{"compound": "Rb2PdI4", "space_group": "#123", "method": "r²SCAN+rVV10", "formation energy [eV/atom]": -1.1}
{"compound": "Re5Al4Si6", "space_group": "#79", "method": "r2SCAN", "formation energy [eV/atom]": -0.4}
{"compound": "LiNiN", "space_group": "#51", "method": "r²SCAN+rVV10", "formation energy [eV/atom]": -0.2}
{"compound": "Cs6LaSc(AsO4)4", "space_group": "#10", "method": "r2SCAN", "formation energy [eV/atom]": -2.2}
{"compound": "Ra2Ca(O2)3", "space_group": "#15", "method": "r²SCAN+rVV10", "formation energy [eV/atom]": -2.1}
{"compound": "NbBrCl", "space_group": "#216", "method": "r2SCAN", "formation energy [eV/atom]": -1.2}
{"compound": "PdSnF8", "space_group": "#12", "method": "rev-vdW-DF2", "formation energy [eV/atom]": -1.8}
{"compound": "Y3Pb", "space_group": "#221", "method": "PBE", "formation energy [eV/atom]": -0.3}
{"compound": "Ba3Mo2O9", "space_group": "#194", "method": "r2SCAN", "formation energy [eV/atom]": -2.8}
{"compound": "CsRb3Zn2O3(O2)", "space_group": "#8", "method": "r2SCAN", "formation energy [eV/atom]": -1.3}
{"compound": "CsTh3Sb4", "space_group": "#166", "method": "r2SCAN", "formation energy [eV/atom]": -1.0}
{"compound": "NiGe2Te2Se2", "space_group": "#166", "method": "r2SCAN", "formation energy [eV/atom]": -0.2}
{"compound": "SrTaSbO6", "space_group": "#149", "method": "r2SCAN", "formation energy [eV/atom]": -2.6}
{"compound": "PdZrTe4", "space_group": "#10", "method": "r²SCAN+rVV10", "formation energy [eV/atom]": -0.6}
{"compound": "BaScSn", "space_group": "#129", "method": "PBE", "formation energy [eV/atom]": -0.6}
{"compound": "ThPt3B", "space_group": "#99", "method": "r2SCAN", "formation energy [eV/atom]": -1.0}
{"compound": "CsTl3Cl4", "space_group": "#107", "method": "r²SCAN+rVV10", "formation energy [eV/atom]": -1.5}
{"compound": "RbLiIn2O4", "space_group": "#160", "method": "r2SCAN", "formation energy [eV/atom]": -1.8}
{"compound": "KCuSc2Te4", "space_group": "#10", "method": "r2SCAN", "formation energy [eV/atom]": -1.2}
{"compound": "SrIrBe2", "space_group": "#166", "method": "r2SCAN", "formation energy [eV/atom]": -0.4}
{"compound": "Zn2ZrTiN4", "space_group": "Pm", "method": "HSE06+D3", "formation energy [eV/atom]": -1.0}
{"compound": "LaPt4In", "space_group": "#216", "method": "PBE", "formation energy [eV/atom]": -0.8}
{"compound": "cubic LaH2", "method": "r²SCAN+rVV10", "formation energy [eV/atom]": -0.8, "experiment": "formation enthalpy = -201.3 kJ/mol (cubic, 298 K)"}
{"compound": "Tl3AlSe4", "space_group": "I-42m", "method": "r²SCAN+rVV10", "formation energy [eV/atom]": -0.6}
{"compound": "Ag3SBr", "space_group": "#42", "method": "PBEsol", "formation energy [eV/atom]": -0.1}
{"compound": "Sr2TeCl2", "space_group": "P-3m1", "method": "r²SCAN+rVV10", "formation energy [eV/atom]": -2.6}
{"compound": "CuAlPo2", "space_group": "I-42d", "method": "r²SCAN+rVV10", "formation energy [eV/atom]": -0.1}
{"compound": "CuHg3Te4", "space_group": "#121", "method": "PBE", "formation energy [eV/atom]": -0.1}
{"compound": "Ir3P2", "space_group": "#115", "method": "r2SCAN", "formation energy [eV/atom]": -0.4}
{"compound": "CaPd3", "space_group": "#221", "method": "r2SCAN", "formation energy [eV/atom]": -0.5}
{"compound": "SrSmThAl6H", "space_group": "#156", "method": "r2SCAN", "formation energy [eV/atom]": -0.4}
{"compound": "Pt3CuB", "space_group": "#156", "method": "r2SCAN", "formation energy [eV/atom]": -0.1}